Na3InI2Cl4 [P-1], +2% biaxial strain in the (001) plane / HSE06 / strain along the (001) plane normal -1.511 %
WPtCd [P4/nmm], +1.5% biaxial strain in the (001) plane / r2SCAN / strain along the (001) plane normal -1.304 %
In2BP3 [I-4m2], -1% biaxial strain in the (001) plane / r2SCAN / strain along the (001) plane normal 0.749 %
tetragonal SiS2 [I-42d], +1.6% biaxial strain in the (001) plane / r2SCAN / strain along the (001) plane normal -1.671 %
KCuCl2 [I-42d], +0.75% biaxial strain in the (001) plane / r2SCAN / strain along the (001) plane normal -1.102 %
trirutile-type magnesium tantalate, -1.5% biaxial strain in the (001) plane / r2SCAN / strain along the (001) plane normal 0.961 %
CaSn2Sb [P4/mmm], -3% biaxial strain in the (001) plane / r2SCAN / strain along the (001) plane normal 4.922 %
BaGaAlSe4 [P4/nbm], -0.75% biaxial strain in the (001) plane / HSE06 / strain along the (001) plane normal 0.271 %
HfZr2TiO8 [I-42m], +1% biaxial strain in the (001) plane / HSE06 / strain along the (001) plane normal -0.583 %
BiCuSeO [P4/nmm], +0.75% biaxial strain in the (001) plane / PBEsol / strain along the (001) plane normal -0.966 %
Be2SnSiP4 [I-4], +1% biaxial strain in the (001) plane / r2SCAN / strain along the (001) plane normal -0.761 %
linzhiite (iron disilicide), -0.8% biaxial strain in the (001) plane / r2SCAN / strain along the (001) plane normal 0.341 %